Calculated properties

Within r²SCAN+U, Mg2Ni2Ta2O9 (space group P-3c1) is found to have an incompressibility of 179 GPa. Within r²SCAN+rVV10, Ga₁₂SbAs₂P₉ (space group Cm, No. 8) is found to have a mean atomic volume of 21.1 Å³ per atom. The (112̄2) face of Sn₃Zr₂Y₃ (space group P6₃/mcm, No. 193) was studied in DFT (r2SCAN), where its work function equals 3.51 eV. Within DFT (r2SCAN), Cu₃NiSr₃ (space group C2/m, No. 12) is found to have a total magnetic moment per atom of 0.00 μB per atom.